Calculated properties

monoclinic germanium phosphide [C2/m, #12], two-dimensional crystal, 1-layer by LDA -> electron affinity (EA) 4.03 eV